Relaxed structures from a DFT study of Cl on C's site at the C core of the basal 90° Shockley partial in SiC (P63mc)

They can include metastable forms and reference structures, such as a clean host or a free molecule. Learned potentials proposed many of the starting structures, and made any amorphous part.

The defect in the dipole's cell (C447ClSi448, charge +1), relaxed in r2SCAN:
896
Lattice="19.5527 -20.1928 -1.5565 17.7566 20.1928 1.5522 0 0 12.3107" pbc="T T T"
Si 8.88 -2.782 -0.07
C 17.577 -17.964 -0.012
Si 19.366 -17.34 -0.006
C 19.454 -15.448 -0.008
Si 15.938 -14.793 -0.009
Si 21.241 -14.822 -0.007
C 15.97 -12.902 -0.01
C 21.284 -12.921 -0.011
Si 14.206 -12.272 -0.011
Si 19.511 -12.286 -0.01
Si 24.853 -12.31 -0.017
C 14.204 -10.398 -0.012
C 19.521 -10.395 -0.011
C 24.866 -10.4 -0.013
Si 12.43 -9.788 -0.013
Si 17.743 -9.763 -0.011
Si 23.084 -9.755 -0.011
Si 28.433 -9.76 -0.015
C 12.411 -7.911 -0.018
C 17.721 -7.871 -0.012
C 23.076 -7.846 -0.01
C 28.441 -7.833 -0.009
Si 8.883 -7.35 -0.029
Si 14.172 -7.276 -0.014
Si 19.491 -7.24 -0.011
Si 24.858 -7.198 -0.009
Si 30.233 -7.205 -0.017
C 8.884 -5.472 -0.048
C 14.126 -5.397 -0.014
C 19.437 -5.35 -0.012
C 24.829 -5.287 -0.005
C 30.258 -5.289 -0.02
Si 10.671 -4.88 -0.027
Si 5.398 -4.821 -0.01
Si 15.874 -4.742 -0.013
Si 21.203 -4.706 -0.012
Si 32.078 -4.689 -0.01
Si 26.618 -4.618 0.03
C 10.641 -3.008 -0.029
C 5.488 -2.923 -0.003
C 15.767 -2.851 -0.01
C 21.089 -2.811 -0.015
C 32.16 -2.783 -0.015
Si 3.776 -2.243 0.02
Si 13.978 -2.24 -0.02
Si 19.27 -2.197 -0.012
Si 24.644 -2.116 0.01
Si 30.372 -2.107 -0.028
C 13.77 -0.356 0.008
C 19.064 -0.312 -0.01
C 36.006 -0.304 -0.002
C 26.564 -2.684 0.09
C 4.047 -0.351 0.075
Si 5.912 0.238 0.119
Si 27.172 0.538 0.369
Si 25.082 0.535 1.401
C 20.229 -17.98 1.536
Si 22.034 -17.361 1.542
C 22.119 -15.466 1.533
C 16.806 -15.431 1.529
Si 18.583 -14.806 1.529
Si 23.917 -14.849 1.528
C 13.326 -12.88 1.529
C 18.623 -12.911 1.528
C 23.954 -12.94 1.524
Si 16.856 -12.279 1.527
Si 22.177 -12.294 1.527
C 11.549 -10.407 1.527
C 16.859 -10.395 1.526
C 22.191 -10.395 1.528
C 27.539 -10.409 1.524
Si 9.773 -9.808 1.526
Si 15.085 -9.773 1.526
Si 20.408 -9.761 1.528
Si 25.76 -9.754 1.526
C 9.762 -7.936 1.516
C 15.062 -7.889 1.523
C 20.391 -7.862 1.527
C 25.762 -7.833 1.529
Si 11.53 -7.323 1.526
Si 16.825 -7.253 1.526
Si 22.167 -7.225 1.528
Si 27.548 -7.188 1.535
C 6.231 -5.48 1.531
C 11.505 -5.453 1.528
C 16.771 -5.368 1.525
C 22.12 -5.331 1.528
C 27.556 -5.269 1.546
Si 7.997 -4.948 1.52
Si 13.244 -4.777 1.524
Si 18.528 -4.724 1.526
Si 23.893 -4.676 1.532
Si 29.383 -4.656 1.533
C 8.017 -3.108 1.473
C 13.151 -2.881 1.529
C 18.412 -2.831 1.526
C 23.778 -2.782 1.533
C 29.453 -2.759 1.533
Si 11.38 -2.295 1.531
Si 16.61 -2.213 1.528
Si 21.942 -2.175 1.528
Si 33.112 -2.173 1.529
C 16.395 -0.328 1.543
C 21.699 -0.292 1.525
C 33.357 -0.28 1.502
Si 19.902 0.329 1.532
Si 35.155 0.337 1.526
Si 29.924 0.395 1.525
C 8.976 2.132 1.487
C 14.387 2.181 1.537
C 19.731 2.221 1.534
C 24.914 2.387 1.549
Si 10.789 2.794 1.512
Si 16.162 2.823 1.535
Si 21.474 2.865 1.535
Si 31.857 2.896 1.545
C 5.25 4.693 1.542
C 10.695 4.675 1.53
C 16.072 4.714 1.536
C 21.4 4.75 1.543
C 31.921 4.782 1.544
Si 7.056 5.308 1.517
Si 12.482 5.326 1.533
Si 17.843 5.356 1.538
Si 28.427 5.459 1.549
C 7.079 7.226 1.529
C 12.447 7.231 1.538
C 17.8 7.251 1.542
C 23.12 7.282 1.548
C 28.427 7.325 1.544
Si 10.657 7.856 1.536
Si 16.015 7.871 1.54
Si 21.342 7.884 1.544
Si 26.652 7.915 1.55
C 10.658 9.772 1.541
C 16.006 9.765 1.543
C 21.327 9.762 1.543
C 26.644 9.779 1.541
Si 14.229 10.403 1.543
Si 19.555 10.393 1.544
Si 24.868 10.381 1.543
C 14.249 12.309 1.547
C 19.567 12.286 1.547
C 24.865 12.255 1.541
Si 16.036 12.929 1.548
Si 21.34 12.893 1.547
C 21.383 14.779 1.55
C 2.881 -2.874 1.551
Si 6.339 -2.371 1.567
Si 27.66 -2.093 1.607
C 11.144 -0.393 1.574
C 1.339 -0.319 1.555
Si 3.142 0.301 1.575
Si 14.572 0.288 1.552
C 3.352 2.191 1.557
C 30.083 2.29 1.559
Si 5.176 2.795 1.558
Si 26.665 2.992 1.601
C 26.667 4.848 1.573
Si 23.15 5.403 1.55
C 16.091 14.823 1.552
Si 17.884 15.448 1.554
C 17.998 17.345 1.561
Si 16.249 17.994 1.556
C 28.155 -0.239 1.737
Si 9.44 0.342 1.664
C 6.728 -0.536 1.813
C 8.231 -0.564 2.617
Si 8.797 -2.387 2.974
Si 24.685 -2.12 3.042
C 24.416 -0.237 2.997
C 30.818 -0.249 3.015
Si 22.562 0.36 3.043
Si 7.921 2.753 3.025
C 7.952 4.654 3.043
C 17.572 -17.963 3.068
Si 19.361 -17.339 3.072
C 19.451 -15.447 3.069
Si 15.949 -14.78 3.068
Si 21.238 -14.82 3.07
C 15.977 -12.895 3.068
C 21.282 -12.92 3.067
Si 14.209 -12.275 3.069
Si 19.51 -12.286 3.068
Si 24.853 -12.308 3.062
C 14.206 -10.401 3.066
C 19.52 -10.395 3.067
C 24.866 -10.399 3.065
Si 12.433 -9.793 3.065
Si 17.741 -9.765 3.066
Si 23.083 -9.755 3.066
Si 28.432 -9.759 3.066
C 12.416 -7.922 3.059
C 17.719 -7.872 3.065
C 23.076 -7.846 3.067
C 28.441 -7.831 3.074
Si 8.883 -7.362 3.063
Si 14.174 -7.28 3.06
Si 19.489 -7.24 3.066
Si 24.858 -7.199 3.068
Si 30.233 -7.205 3.076
C 8.879 -5.504 3.052
C 14.131 -5.4 3.058
C 19.435 -5.351 3.066
C 24.832 -5.29 3.068
C 30.26 -5.289 3.084
Si 5.39 -4.832 3.084
Si 10.616 -4.84 3.056
Si 15.876 -4.744 3.064
Si 21.201 -4.708 3.066
Si 32.084 -4.697 3.075
Si 26.622 -4.621 3.075
C 5.473 -2.952 3.101
C 10.564 -2.94 3.058
C 15.769 -2.85 3.066
C 21.082 -2.816 3.065
C 32.179 -2.802 3.08
C 26.573 -2.689 3.078
Si 3.764 -2.252 3.096
Si 13.982 -2.246 3.072
Si 19.267 -2.198 3.065
Si 30.41 -2.111 3.07
C 3.958 -0.352 3.121
C 13.715 -0.363 3.121
C 19.054 -0.314 3.062
C 35.995 -0.302 3.077
Si 0.494 0.321 3.096
Si 17.256 0.313 3.069
Si 32.559 0.362 3.053
C 6.063 2.131 3.085
C 11.673 2.127 3.082
C 17.077 2.206 3.07
C 22.359 2.247 3.076
C 32.709 2.256 3.078
C 27.528 2.378 3.148
Si 13.472 2.791 3.08
Si 18.833 2.844 3.071
Si 24.075 2.929 3.099
Si 34.483 2.873 3.078
Si 29.277 3 3.093
C 13.383 4.686 3.075
C 18.745 4.731 3.076
C 24.034 4.801 3.1
C 29.301 4.853 3.083
Si 9.763 5.289 3.068
Si 15.165 5.339 3.077
Si 20.505 5.373 3.08
Si 25.785 5.444 3.107
Si 31.071 5.438 3.083
C 9.759 7.211 3.075
C 15.124 7.241 3.08
C 20.464 7.262 3.082
C 25.771 7.312 3.092
Si 7.979 7.866 3.072
Si 13.337 7.864 3.08
Si 18.685 7.877 3.08
Si 23.995 7.901 3.086
Si 29.311 7.92 3.083
C 13.332 9.769 3.083
C 18.671 9.764 3.082
C 23.982 9.77 3.082
Si 11.553 10.42 3.081
Si 16.897 10.399 3.083
Si 22.206 10.382 3.083
C 11.567 12.343 3.085
C 16.915 12.297 3.086
C 22.207 12.261 3.085
Si 23.976 12.846 3.083
Si 18.694 12.915 3.087
Si 13.364 12.951 3.085
C 18.747 14.806 3.091
C 13.408 14.851 3.087
Si 20.529 15.423 3.093
Si 15.216 15.467 3.09
C 15.323 17.365 3.091
Si 18.901 17.977 3.1
Si 5.743 0.241 3.18
Si 11.869 0.228 3.176
Si 27.876 0.565 3.442
Si 8.291 0.211 4.395
C 8.04 -3.021 4.539
Si 29.968 0.542 4.473
C 8.785 2.078 4.529
C 20.225 -17.978 4.611
Si 22.028 -17.356 4.616
C 22.117 -15.463 4.608
C 16.804 -15.433 4.608
Si 18.582 -14.808 4.61
Si 23.914 -14.844 4.603
C 13.324 -12.888 4.608
C 18.623 -12.912 4.607
C 23.953 -12.937 4.601
Si 16.856 -12.279 4.608
Si 22.176 -12.293 4.605
C 11.552 -10.41 4.604
C 16.86 -10.395 4.606
C 22.19 -10.394 4.605
C 27.538 -10.409 4.602
Si 9.775 -9.816 4.605
Si 15.085 -9.772 4.604
Si 20.408 -9.759 4.605
Si 25.76 -9.752 4.604
C 9.768 -7.953 4.596
C 15.062 -7.887 4.602
C 20.393 -7.86 4.605
C 25.76 -7.831 4.608
Si 11.53 -7.326 4.593
Si 16.825 -7.254 4.603
Si 22.17 -7.222 4.605
Si 27.543 -7.178 4.613
C 6.249 -5.471 4.61
C 11.507 -5.459 4.583
C 16.772 -5.369 4.603
C 22.126 -5.326 4.605
C 27.534 -5.245 4.625
Si 8.011 -4.885 4.583
Si 13.251 -4.796 4.6
Si 18.529 -4.725 4.604
Si 23.904 -4.669 4.604
Si 29.337 -4.604 4.609
C 2.875 -2.869 4.632
C 13.181 -2.914 4.602
C 18.415 -2.833 4.604
C 23.812 -2.767 4.596
C 29.336 -2.631 4.606
Si 11.417 -2.365 4.625
Si 6.355 -2.31 4.637
Si 16.618 -2.215 4.605
Si 21.955 -2.173 4.597
Si 33.122 -2.174 4.61
C 1.346 -0.318 4.646
C 16.421 -0.329 4.607
C 21.703 -0.293 4.572
C 33.356 -0.282 4.608
Si 14.618 0.291 4.62
Si 19.905 0.328 4.589
Si 35.151 0.338 4.618
Si 25.122 0.386 4.597
C 3.361 2.188 4.642
C 14.41 2.184 4.608
C 19.728 2.221 4.607
C 24.961 2.285 4.63
C 30.141 2.392 4.622
Si 10.694 2.691 4.602
Si 5.191 2.788 4.642
Si 16.175 2.828 4.61
Si 21.469 2.865 4.612
Si 31.891 2.938 4.619
C 10.656 4.621 4.609
C 5.254 4.69 4.624
C 16.079 4.717 4.614
C 21.398 4.751 4.618
C 26.665 4.834 4.649
C 31.941 4.81 4.62
Si 7.058 5.306 4.602
Si 12.459 5.3 4.612
Si 17.847 5.358 4.616
Si 23.144 5.415 4.626
Si 28.427 5.448 4.632
C 7.079 7.226 4.61
C 12.437 7.218 4.615
C 17.802 7.252 4.619
C 23.116 7.29 4.625
C 28.427 7.317 4.624
Si 10.655 7.859 4.614
Si 16.017 7.872 4.618
Si 21.34 7.887 4.622
Si 26.653 7.913 4.628
C 10.658 9.774 4.619
C 16.007 9.766 4.621
C 21.325 9.764 4.623
C 26.644 9.775 4.619
Si 14.23 10.406 4.621
Si 19.554 10.393 4.623
Si 24.867 10.376 4.622
C 24.863 12.248 4.619
C 14.249 12.312 4.624
C 19.565 12.283 4.626
Si 16.036 12.93 4.625
Si 21.337 12.889 4.626
C 16.09 14.824 4.628
C 21.375 14.772 4.631
Si 17.883 15.449 4.631
C 17.996 17.348 4.637
Si 16.245 17.994 4.632
Si 27.38 -2.064 4.673
C 6.552 -0.409 4.733
Si 3.158 0.298 4.675
Si 26.671 2.973 4.675
C 11.028 -0.533 4.813
C 26.896 -0.233 4.798
C 9.488 -0.558 5.535
Si 8.976 -2.393 5.996
C 17.577 -17.964 6.144
C 19.454 -15.448 6.148
Si 15.939 -14.794 6.146
Si 21.24 -14.822 6.149
C 15.971 -12.903 6.145
C 21.283 -12.921 6.145
Si 14.207 -12.274 6.145
Si 19.511 -12.286 6.145
Si 24.852 -12.308 6.14
C 14.206 -10.4 6.143
C 19.521 -10.395 6.144
C 24.865 -10.399 6.143
Si 12.431 -9.791 6.143
Si 17.743 -9.764 6.144
Si 23.083 -9.755 6.144
Si 28.433 -9.76 6.141
C 12.413 -7.916 6.138
C 17.721 -7.871 6.142
C 23.076 -7.845 6.145
C 28.441 -7.832 6.147
Si 8.883 -7.362 6.13
Si 14.173 -7.281 6.142
Si 19.491 -7.24 6.143
Si 24.857 -7.198 6.147
Si 30.233 -7.205 6.139
C 8.889 -5.51 6.107
C 14.131 -5.403 6.141
C 19.438 -5.351 6.142
C 30.258 -5.289 6.135
Si 10.646 -4.891 6.139
Si 5.394 -4.824 6.145
Si 15.878 -4.747 6.143
Si 21.204 -4.706 6.143
Si 32.077 -4.689 6.145
C 10.653 -3.059 6.142
C 15.78 -2.856 6.144
C 21.091 -2.812 6.138
C 32.16 -2.783 6.141
Si 13.999 -2.251 6.146
Si 19.275 -2.198 6.14
Si 30.372 -2.107 6.127
C 19.076 -0.312 6.137
C 24.237 -0.262 6.101
C 30.64 -0.215 6.08
Si 17.272 0.313 6.144
Si 22.495 0.35 6.124
Si 32.492 0.372 6.126
C 11.702 2.123 6.128
C 17.082 2.206 6.148
C 22.35 2.246 6.147
Si 7.95 2.731 6.112
Si 13.483 2.8 6.14
Si 18.836 2.843 6.15
C 7.958 4.648 6.135
C 13.389 4.692 6.148
Si 9.763 5.289 6.145
Si 19.365 -17.34 6.15
C 24.829 -5.287 6.151
Si 26.618 -4.618 6.186
C 5.47 -2.937 6.153
C 26.564 -2.684 6.246
Si 3.77 -2.243 6.176
Si 24.644 -2.116 6.165
C 13.808 -0.362 6.155
C 4.026 -0.348 6.237
C 36.001 -0.304 6.151
Si 12.016 0.229 6.197
Si 0.482 0.324 6.169
C 6.091 2.141 6.197
C 32.697 2.257 6.157
C 27.516 2.355 6.226
Si 24.069 2.933 6.152
Si 29.269 2.948 6.176
Si 34.479 2.869 6.16
C 18.747 4.731 6.155
C 24.031 4.803 6.158
C 29.295 4.821 6.169
Si 15.169 5.342 6.151
Si 20.506 5.372 6.158
Si 25.785 5.442 6.181
Si 31.064 5.426 6.161
C 9.759 7.213 6.151
C 15.127 7.243 6.156
C 20.465 7.261 6.161
C 25.771 7.31 6.168
Si 7.979 7.867 6.15
Si 13.338 7.863 6.153
Si 18.685 7.877 6.159
Si 23.994 7.899 6.165
Si 29.312 7.919 6.161
C 13.334 9.766 6.157
C 18.671 9.764 6.161
C 23.982 9.767 6.161
Si 11.555 10.416 6.159
Si 16.897 10.399 6.161
Si 22.208 10.384 6.161
C 11.573 12.332 6.163
C 16.914 12.297 6.164
C 22.212 12.265 6.163
Si 13.366 12.949 6.165
Si 18.693 12.915 6.165
Si 23.985 12.854 6.161
C 13.414 14.848 6.169
C 18.744 14.806 6.169
Si 20.525 15.424 6.172
Si 15.219 15.466 6.168
C 15.329 17.364 6.172
Si 18.898 17.978 6.181
Si 5.889 0.247 6.299
Si 27.171 0.538 6.525
Si 9.454 0.213 7.349
C 8.061 -3.03 7.54
Si 8.023 -4.884 7.621
Si 25.081 0.534 7.557
C 8.986 2.102 7.579
C 20.228 -17.98 7.693
Si 22.033 -17.36 7.697
C 22.119 -15.466 7.69
C 16.806 -15.431 7.685
Si 18.583 -14.806 7.685
Si 23.917 -14.849 7.684
C 13.327 -12.881 7.684
C 18.623 -12.911 7.684
C 23.954 -12.941 7.681
Si 16.856 -12.279 7.683
Si 22.177 -12.294 7.684
C 11.55 -10.409 7.683
C 16.86 -10.396 7.682
C 22.191 -10.395 7.683
C 27.54 -10.411 7.68
Si 9.774 -9.811 7.682
Si 15.085 -9.774 7.682
Si 20.408 -9.761 7.683
Si 25.76 -9.754 7.682
C 9.766 -7.945 7.673
C 15.063 -7.891 7.68
C 20.391 -7.862 7.683
C 25.762 -7.833 7.685
Si 11.532 -7.326 7.683
Si 16.826 -7.255 7.681
Si 22.167 -7.225 7.684
Si 27.548 -7.188 7.69
C 6.251 -5.46 7.68
C 11.511 -5.465 7.684
C 16.775 -5.37 7.681
C 22.12 -5.331 7.684
C 27.556 -5.269 7.702
Si 13.247 -4.783 7.68
Si 18.531 -4.725 7.681
Si 23.893 -4.676 7.687
Si 29.383 -4.656 7.688
C 2.872 -2.877 7.703
C 13.175 -2.894 7.684
C 18.422 -2.833 7.68
C 23.778 -2.782 7.688
C 29.453 -2.759 7.689
Si 6.356 -2.371 7.687
Si 11.41 -2.306 7.669
Si 16.625 -2.214 7.683
Si 21.942 -2.175 7.684
Si 33.111 -2.173 7.685
C 11.196 -0.419 7.712
C 1.322 -0.318 7.708
C 16.437 -0.328 7.681
C 21.7 -0.293 7.68
C 33.356 -0.28 7.658
Si 3.116 0.304 7.722
Si 14.635 0.291 7.695
Si 19.903 0.328 7.687
Si 35.154 0.337 7.682
Si 29.925 0.395 7.68
C 3.346 2.194 7.712
C 14.405 2.185 7.682
C 19.731 2.221 7.69
C 30.083 2.289 7.714
C 24.913 2.386 7.705
Si 5.171 2.804 7.703
Si 10.78 2.768 7.664
Si 16.171 2.828 7.687
Si 21.474 2.864 7.691
Si 31.857 2.895 7.7
C 5.247 4.699 7.698
C 10.696 4.667 7.679
C 16.077 4.718 7.691
C 21.4 4.749 7.698
C 26.667 4.848 7.729
C 31.922 4.781 7.7
Si 7.054 5.313 7.67
Si 12.48 5.323 7.689
Si 17.846 5.358 7.693
Si 23.15 5.402 7.706
Si 28.428 5.458 7.704
C 7.078 7.229 7.687
C 12.447 7.23 7.693
C 17.801 7.252 7.697
C 23.12 7.282 7.704
C 28.427 7.323 7.699
Si 10.658 7.857 7.691
Si 16.017 7.872 7.696
Si 21.343 7.885 7.7
Si 26.652 7.912 7.706
C 10.658 9.773 7.697
C 16.007 9.766 7.699
C 21.327 9.763 7.7
C 26.644 9.774 7.698
Si 14.229 10.403 7.699
Si 19.556 10.393 7.7
Si 24.867 10.377 7.699
C 24.864 12.247 7.697
C 14.248 12.309 7.703
C 19.567 12.284 7.703
Si 16.035 12.929 7.703
Si 21.34 12.892 7.702
C 16.089 14.823 7.707
C 21.379 14.775 7.705
Si 17.881 15.447 7.709
C 17.994 17.344 7.716
Si 16.245 17.994 7.711
Si 27.66 -2.093 7.762
Si 26.664 2.991 7.757
C 6.715 -0.533 7.902
C 28.155 -0.239 7.893
C 8.251 -0.527 8.559
Si 8.825 -2.358 9.066
Si 7.945 2.741 9.12
C 17.573 -17.964 9.224
Si 19.362 -17.34 9.229
C 19.452 -15.448 9.226
Si 15.949 -14.78 9.224
Si 21.238 -14.821 9.226
C 15.977 -12.895 9.223
C 21.282 -12.921 9.223
Si 14.209 -12.275 9.224
Si 19.51 -12.286 9.223
Si 24.855 -12.313 9.217
C 14.207 -10.401 9.222
C 19.52 -10.395 9.223
C 24.868 -10.402 9.221
Si 12.433 -9.793 9.221
Si 17.742 -9.765 9.222
Si 23.084 -9.757 9.222
Si 28.433 -9.76 9.221
C 12.418 -7.923 9.217
C 17.72 -7.872 9.221
C 23.077 -7.847 9.222
C 28.441 -7.832 9.23
Si 8.882 -7.349 9.203
Si 14.176 -7.279 9.217
Si 19.49 -7.241 9.222
Si 24.858 -7.2 9.223
Si 30.233 -7.205 9.231
C 8.879 -5.484 9.179
C 14.135 -5.402 9.215
C 19.436 -5.352 9.222
C 24.832 -5.29 9.223
C 30.26 -5.289 9.24
Si 5.393 -4.827 9.223
Si 10.623 -4.827 9.2
Si 15.88 -4.743 9.219
Si 21.201 -4.708 9.222
Si 32.084 -4.697 9.231
Si 26.621 -4.621 9.23
C 5.479 -2.947 9.234
C 10.573 -2.941 9.19
C 15.782 -2.853 9.22
C 21.084 -2.816 9.222
C 32.179 -2.802 9.236
C 26.572 -2.689 9.233
Si 3.762 -2.256 9.238
Si 13.999 -2.235 9.223
Si 19.269 -2.199 9.223
Si 24.684 -2.12 9.198
Si 30.41 -2.111 9.226
C 13.805 -0.351 9.217
C 19.057 -0.315 9.22
C 35.992 -0.302 9.234
C 24.414 -0.237 9.154
C 30.818 -0.249 9.171
Si 17.261 0.312 9.227
Si 22.559 0.359 9.2
Si 32.56 0.362 9.209
C 6.067 2.126 9.223
C 11.701 2.131 9.207
C 17.078 2.206 9.227
C 22.358 2.246 9.233
C 32.709 2.256 9.233
Si 13.479 2.794 9.224
Si 18.832 2.843 9.227
Si 34.483 2.872 9.234
Si 29.277 3 9.249
C 7.96 4.642 9.191
C 13.391 4.691 9.226
C 18.746 4.731 9.232
C 29.301 4.852 9.239
Si 9.771 5.283 9.217
Si 15.169 5.342 9.231
Si 20.505 5.373 9.236
Si 31.071 5.438 9.238
C 9.76 7.207 9.229
C 15.127 7.243 9.235
C 20.465 7.262 9.238
C 25.771 7.311 9.248
Si 7.98 7.863 9.228
Si 13.337 7.863 9.234
Si 18.685 7.878 9.236
Si 23.995 7.901 9.243
Si 29.312 7.919 9.239
C 13.332 9.768 9.238
C 18.671 9.765 9.238
C 23.982 9.769 9.238
Si 11.553 10.42 9.237
Si 16.897 10.399 9.238
Si 22.209 10.386 9.239
C 11.567 12.343 9.241
C 16.915 12.297 9.241
C 22.213 12.268 9.24
Si 18.693 12.915 9.242
Si 23.986 12.861 9.234
Si 13.364 12.951 9.24
C 18.744 14.805 9.246
C 13.408 14.851 9.242
Si 20.525 15.421 9.245
Si 15.216 15.467 9.245
C 15.322 17.365 9.247
C 3.932 -0.357 9.259
Si 5.699 0.238 9.27
Si 11.96 0.225 9.266
Si 0.49 0.321 9.254
C 27.528 2.378 9.303
Si 24.074 2.929 9.255
C 24.033 4.801 9.256
Si 25.785 5.444 9.263
Si 18.894 17.977 9.255
Si 27.876 0.565 9.598
Si 8.229 0.308 10.241
Si 29.968 0.542 10.628
C 9.764 -7.937 10.746
Si 11.531 -7.32 10.746
C 11.509 -5.45 10.734
Si 7.999 -4.899 10.694
Si 13.252 -4.779 10.748
C 8.037 -3.007 10.661
C 13.168 -2.907 10.749
Si 11.405 -2.264 10.722
C 11.221 -0.463 10.746
C 21.699 -0.293 10.73
Si 19.9 0.328 10.75
C 8.804 2.053 10.674
Si 10.722 2.668 10.728
C 20.229 -17.979 10.766
Si 22.033 -17.359 10.772
C 22.119 -15.466 10.763
C 16.804 -15.433 10.763
Si 23.917 -14.85 10.758
Si 18.582 -14.808 10.765
C 13.323 -12.886 10.763
C 18.623 -12.912 10.763
C 23.954 -12.942 10.756
Si 16.856 -12.279 10.763
Si 22.177 -12.295 10.76
C 11.549 -10.406 10.76
C 16.859 -10.395 10.762
C 22.191 -10.395 10.761
C 27.539 -10.412 10.756
Si 9.774 -9.807 10.758
Si 15.085 -9.771 10.76
Si 20.409 -9.76 10.761
Si 25.761 -9.754 10.76
C 15.062 -7.886 10.759
C 20.393 -7.86 10.761
C 25.761 -7.832 10.763
Si 16.825 -7.253 10.76
Si 22.17 -7.223 10.761
Si 27.543 -7.179 10.769
C 6.244 -5.467 10.758
C 16.772 -5.369 10.76
C 22.126 -5.326 10.761
C 27.534 -5.245 10.781
Si 18.528 -4.725 10.761
Si 23.904 -4.669 10.76
Si 29.337 -4.605 10.765
C 2.883 -2.869 10.785
C 18.415 -2.833 10.762
C 23.812 -2.767 10.752
C 29.336 -2.631 10.761
Si 6.343 -2.296 10.76
Si 16.616 -2.215 10.763
Si 21.953 -2.173 10.754
Si 33.122 -2.174 10.767
Si 27.38 -2.064 10.828
C 6.541 -0.388 10.79
C 1.349 -0.319 10.801
C 16.419 -0.329 10.769
C 33.357 -0.282 10.764
Si 3.161 0.296 10.826
Si 14.609 0.286 10.768
Si 35.152 0.338 10.776
Si 25.122 0.386 10.753
C 3.368 2.184 10.795
C 14.405 2.183 10.764
C 19.725 2.22 10.765
C 24.961 2.285 10.786
C 30.141 2.392 10.777
Si 5.199 2.779 10.79
Si 16.17 2.825 10.766
Si 21.467 2.864 10.768
Si 31.891 2.938 10.774
Si 26.671 2.973 10.83
C 10.66 4.61 10.756
C 5.258 4.681 10.778
C 16.078 4.716 10.769
C 21.397 4.751 10.774
C 26.665 4.835 10.805
C 31.941 4.811 10.776
Si 7.065 5.291 10.754
Si 12.462 5.296 10.763
Si 17.846 5.357 10.771
Si 23.143 5.415 10.782
Si 28.427 5.448 10.787
C 7.082 7.215 10.765
C 12.438 7.215 10.77
C 17.802 7.252 10.775
C 23.116 7.291 10.781
C 28.427 7.318 10.78
Si 10.656 7.856 10.768
Si 16.017 7.872 10.773
Si 21.34 7.888 10.778
Si 26.653 7.913 10.784
C 10.658 9.772 10.774
C 16.007 9.766 10.776
C 21.326 9.766 10.777
C 26.644 9.776 10.775
Si 14.23 10.406 10.776
Si 19.555 10.394 10.778
Si 24.868 10.38 10.775
C 14.249 12.312 10.779
C 19.566 12.284 10.78
C 24.865 12.254 10.773
Si 16.036 12.93 10.78
Si 21.339 12.891 10.779
C 16.09 14.824 10.784
C 21.378 14.774 10.782
Si 17.883 15.449 10.786
C 17.996 17.348 10.794
Si 16.244 17.994 10.789
C 26.896 -0.233 10.953
Cl 8.841 -0.593 12.153
C 30.64 -0.215 12.235
C 24.237 -0.262 12.256
Si 11.944 0.236 12.263
Si 0.49 0.323 12.328
Si 17.251 0.312 12.309
Si 22.495 0.35 12.28
Si 32.492 0.372 12.282
C 11.686 2.136 12.286
C 17.074 2.205 12.308
C 22.35 2.246 12.303
C 32.697 2.258 12.312
Si 7.946 2.709 12.272
Si 13.475 2.795 12.294
Si 18.831 2.841 12.307
Si 24.069 2.933 12.308
Si 29.269 2.948 12.331
Si 34.478 2.869 12.316
C 7.967 4.626 12.291
C 13.387 4.69 12.304
C 18.745 4.729 12.311
C 24.031 4.803 12.313
C 29.294 4.822 12.325
Si 9.769 5.281 12.293
Si 15.167 5.34 12.306
Si 20.505 5.371 12.314
Si 25.784 5.442 12.337
Si 31.064 5.427 12.316
C 9.761 7.206 12.305
C 15.126 7.241 12.31
C 20.464 7.261 12.316
C 25.77 7.311 12.324
Si 7.98 7.863 12.304
Si 13.338 7.862 12.308
Si 18.685 7.877 12.314
Si 23.994 7.901 12.32
Si 29.311 7.922 12.316
C 13.334 9.766 12.312
C 18.671 9.764 12.316
C 23.983 9.771 12.316
Si 11.556 10.415 12.314
Si 16.897 10.399 12.316
Si 22.208 10.385 12.316
C 11.573 12.331 12.319
C 16.915 12.298 12.319
C 22.212 12.267 12.318
Si 13.366 12.949 12.32
Si 18.694 12.916 12.319
Si 23.983 12.855 12.312
C 13.414 14.848 12.324
C 18.747 14.807 12.324
Si 20.529 15.425 12.325
Si 15.219 15.466 12.324
C 15.33 17.364 12.328
Si 18.902 17.978 12.336
C 6.101 2.128 12.353
C 27.517 2.355 12.382
